First-principles data

## α-cristobalite SiO₂(101) with single silanols (one OH per surface Si) at 4.9 per nm², reaction O-H* + HfCp(NMe2)3 → O-Hf(C5H5)(NMe2)2* + HNMe2 (first ligand exchange), cell cross-section 1.63 nm² parallel to the surface
rev-vdW-DF2//r2SCAN+rVV10 results
remark: not checked against measurements
precursor-state adsorption energy before reaction (negative = bound): -0.96 eV
reaction energy from separated reactants to separated products: -1.38 eV
energy of the separated products relative to the separated reactants, at the best site found: -1.65 eV
E_rxn with the gaseous product still adsorbed, relative to the separated reactants: -1.97 eV
energy required to desorb the gaseous product: 0.59 eV

## Si(100)-(2×1) slab fully H-capped at the dimers, one H per dimer atom, etch step (*Ge)2(*SiH)SiH + H2O2(g) → (*Ge)2SiH(OH) + *SiH(OH) (H2O2 breaking the Si-Si dimer bond; Ge in place of two of the site's Si neighbours), simulation cell with a 1.18 nm² cross-section parallel to the surface
rev-vdW-DF2//r2SCAN+rVV10 results
remark: not checked against measurements
adsorption energy of the unreacted molecule (negative = exothermic): -0.21 eV
reaction energy from the separated reactants to the product, at the best site found: -5.02 eV